Calculated properties

Calculations on H2O* → OH* + H* on Ru(0001) precovered with 1.3 dmpd nm⁻² (1.59 nm² cell, dmpd: 2,4-dimethylpentadienyl) with harmonic transition-state theory on optB88-vdW//rev-vdW-DF2 (remark: the same calculation in rev-vdW-DF2 missed its lab check on clean surfaces' barriers) yield a log10 of the forward rate constant in s⁻¹ at 200 °C of 6.7, a log10 of the forward rate constant in s⁻¹ at 300 °C of 7.6, a log10 of the forward rate constant in s⁻¹ at 400 °C of 8.3 and a base-10 logarithm of the per-site reverse rate constant in s⁻¹ at 300 °C and unit coverages of 3.7.

Calculations on the reaction CH3CH2I* → CH2CH2I* + H* on Rh(111) precovered with 9.9 F per nm² (1.01 nm² cell) with harmonic transition-state theory on r2SCAN+rVV10//rev-vdW-DF2 (remark: the same calculation in rev-vdW-DF2 missed its lab check on clean surfaces' barriers; the barrier may be too high, as the path starts above the reactants' lowest state; the slab's lower magnetic state isn't used) yield a log10 of the forward rate constant in s⁻¹ at 200 °C of 2.5, a log10 of the forward rate constant in s⁻¹ at 300 °C of 4.1, a log10 of the forward rate constant in s⁻¹ at 400 °C of 5.2 and a base-10 logarithm of the per-site reverse rate constant in s⁻¹ at 300 °C and unit coverages of 9.8.

With harmonic transition-state theory on RPBE//rev-vdW-DF2, we obtain for the reaction MoCp(CO)2(NO)* → Mo(cyclo[CCHCHCHCH])(CO)2(NO)* + H* on Mo(321) precovered with 10.8 O per nm² (1.67 nm² cell) (remark: the barrier may be too high, as the path starts above the reactants' lowest state; may be too fast, as any rise to the separated fragments isn't counted) a log10 of the forward rate constant in s⁻¹ at 200 °C of -4.3, a log10 of the forward rate constant in s⁻¹ at 300 °C of -1.3, a log10 of the forward rate constant in s⁻¹ at 400 °C of 0.8 and a log10 of the reactive sticking coefficient at 300 °C, neglecting site blocking by the layer of -23.4.

With harmonic transition-state theory on rev-vdW-DF2, we obtain for HCOOH* → HCO* + OH* on PF3-precovered Ir(111) (2.9 PF3/nm²) (1.03 nm² surface supercell) (remark: this method missed its lab check on clean surfaces' barriers) a log10 of the forward rate constant in s⁻¹ at 200 °C of 7.4, a log10 of the forward rate constant in s⁻¹ at 300 °C of 8.1, a log10 of the forward rate constant in s⁻¹ at 400 °C of 8.7 and a base-10 logarithm of the per-site reverse rate constant in s⁻¹ at 300 °C and unit coverages of 9.9.